| crystal | symmetry | case | theory | remark | result |
|---|---|---|---|---|---|
| Ga3 Hf2 Zr1 | Cmmm, #65 | - | HISS | - | average volume per atom 18.3 Å³ per atom |
| BaRuIrAs2 | I-4m2 | - | DFT-HSE06 | - | frequency of the lowest Γ-point optical mode (negative values denote imaginary frequencies) 74.18 cm^-1 |
| Al2 C4 Ta3 Ti3 | P-3m1, #164 | - | DFT-PBEsol | - | bulk modulus B 198 GPa |
| Ag2 Ge1 Se1 Te2 | Cmc2_1, #36 | - | DFT-r2SCAN | - | unit cell dimension a 13.26 Å; unit-cell edge length b 7.535 Å; c-axis length 7.063 Å; ρ 5.860 g cm⁻³; mean nearest-neighbor separation 2.560 Å; mean bond length at the Ag site for 4-fold coordination 2.758 Å |
| Ca1 Cl1 O6 Rh1 | P312, #149 | - | DFT-r2SCAN | - | static k value 14.9 |
| Pd5 Rh1 | P4/mmm, #123 | under biaxial strain of -3% in the (100) plane | PET-OMat-S (machine-learned potential) | without LO-TO splitting | maximum zone-center phonon frequency (no LO-TO splitting) 229 cm^-1 |
| Ba3 Ge16 Sr5 | Pm, #6 | - | DFT-PBEsol | - | average volume per atom 27.2 Å³ per atom |
| Au1 Bi2 Ga1 | R3m, #160 | under 1.5 GPa pressure | DFT-r2SCAN | - | frequency of the lowest Γ-point optical mode (negative values denote imaginary frequencies) 22.79 cm^-1 |
| Al3 As1 Ga1 Sb3 | P3m1, #156 | - | DFT-r2SCAN | - | formation energy -0.28 eV atom⁻¹ |
| Br1 Cl1 H2 K4 | P2/m, #10 | under 6 GPa pressure | WC | without LO-TO splitting | maximum zone-center phonon frequency (no LO-TO splitting) 828 cm^-1 |
| C1 Si6 Sn1 | P-42m, #111 | - | DFT-r2SCAN | - | Voigt–Reuss–Hill shear modulus 62.63 GPa; VRH-averaged elastic modulus E 155.3 GPa; elastic stiffness c11 167.4 GPa; elastic stiffness c12 70.21 GPa; elastic stiffness c13 66.10 GPa; elastic stiffness c33 155.8 GPa |
| Mg3 Se4 Zn1 | Amm2, #38 | - | HSE12s | - | computed bandgap energy 3.27 eV |